Simulation summary

(101) surface of α-cristobalite SiO2 with 4.9 Q³ silanols/nm², band of the bend of OH bonded to Hf and Si (mixed with the Si-O stretch of OH bonded to Si; bend of OH bonded to Si; the higher in wavenumber of 2 such; 2 modes per cell) at the reacting site before the step Hf-O-H* + GaMe3 → Hf-O-GaMe2* + CH4 (earlier: HfCl4 binds at O-H and loses Cl as HCl, then H2O replaces the grafted group's Cl with OH, releasing HCl (three times)), in-plane cell area of 1.6 nm² by DFT-PBEsol (remark: such values missed their lab check in r2SCAN+rVV10) => intensity-weighted ⟨ν̃_harm⟩ 972 cm⁻¹